An F atom (in F3Si; bonded to Si; one of 2 alike) of reacted SiF4 (split into F3Si (on Hf and O) and F (on Hf)) on bare monoclinic HfO2(001) (coverage 0.95 per nm²) was studied in HSE06 ΔSCF on r2SCAN+rVV10 geometries (remark: its lab check passed, but had no case like this; the surface is metastable, as it has a lower form; other products may be lower), where its F 1s core-level binding energy (CLBE, from the surface's pre-adsorption vacuum level, aligned to one measured peak) equals 693.16 eV.

Within PBEsol ΔSCF on r2SCAN+rVV10 geometries, a surface F atom (bonded to Zn, and to Ta of the adsorbate; 1.0 Å below the adsorbate-free surface's top heavy atom) beside reacted TaCl5 (split into Cl4Ta (on F, O and Zn) and Cl (on Zn)) on fluorinated wurtzite ZnO(10-10) with 11.9 F per nm² (coverage 0.75 per nm²) (remark: its lab check passed, but had no case like this; the surface is metastable, as it has a lower form; other products may be lower) is found to have a F 1s core-level binding energy (CLBE, from the surface's pre-adsorption vacuum level, aligned to one measured peak) of 691.79 eV.